We ran r²SCAN+D3(BJ) on Hf2Se5S in Pm, monoclinic (fixed Ti2Se5S cell) and found that its density of electronic states g(E) within roughly 0.2 eV on either side of the Fermi level is 0.133 states/eV per atom.
When Ag2SiO3 in P2_12_12_1, orthorhombic (-0.75% equibiaxial strain in (001)) is calculated with DFT (r2SCAN), the maximum first-shell Ag–neighbour separation r_max is 2.888 Å and the out-of-plane strain normal to (001) is 1.219 %.
When Ag4CuCl5 in R3m, rhombohedral (+2.4% equibiaxial strain in (0001)) is calculated with DFT (PBEsol) (remark: doubtful: the gap is so narrow that the bands may be inverted), the hole conductivity effective mass (directional harmonic mean) is 1.072 mₑ.
When Rb2SrSn2Te4 in C2/m, monoclinic is calculated with DFT (r2SCAN), the volume is 39.2 Å3/atom.
When Cs2Ag2HfSe4 in C222, orthorhombic is calculated with DFT (r2SCAN), the electron band mass is 0.35 mₑ.
We ran SCAN+rVV10 on La2Li3AlPb4 in P-4m2, tetragonal and found that its calculated band gap is 0.00 eV.
When ScTiPd in P-62m, hexagonal is calculated with PET-OMat-S (machine-learned potential), the bulk modulus K is 104 GPa.
We ran DFT (r2SCAN) on CoCrRhSe4 in Cm, monoclinic and found that its calculated band gap is 0.00 eV.
We ran DFT (PBEsol) on Y4Rh2Co2BC in I4/mmm (-0.5% uniaxial strain along [001]) and found that its density of electronic states g(E) within roughly 0.2 eV on either side of the Fermi level is 0.791 states/eV per atom, its spin polarization near the Fermi level is -8.34 %, its maximum local spin moment is 0.244 μB, its energy relative to the unstrained structure is 0.472 meV per atom and its uniaxial stress (tension positive) is -1.469 GPa.
When Fe5Ni6Al in Immm (-0.75% uniaxial strain along [001]) is calculated with DFT (PBEsol), the lattice constant a is 3.544 Å, the lattice parameter b is 7.046 Å, the lattice parameter c is 10.45 Å, the density is 8.376 g/cm³, the average nearest-neighbour interatomic distance is 2.441 Å and the shortest center-to-vertex distance in the Ni coordination polyhedron is 2.417 Å.
When Y5Ti3N8 in R-3m, rhombohedral is calculated with DFT (r2SCAN), the density of electronic states g(E) within roughly 0.4 eV on either side of the Fermi level is 0.278 states/eV per atom.
When In3AlNAs3 in P3m1, trigonal (fixed Ga3AlNAs3 cell) is calculated with DFT (PBEsol), the density of electronic states g(E) within roughly 0.2 eV on either side of the Fermi level is 0.085 states/eV per atom.